hBN with C on B(0,0) B(1,2) N(1,1) N(1,2) and O on N(-1,1) and Be on B(-1,1) at (+1, +1)% strain | ΔSCF with r²SCAN (spin-purified singlet) | zero-phonon line: 1.970 eV
NV⁻ center in 3C-SiC under (+1.45, +1.45, −1.1)% strain | ΔSCF r²SCAN | zero-phonon line: 0.8449 eV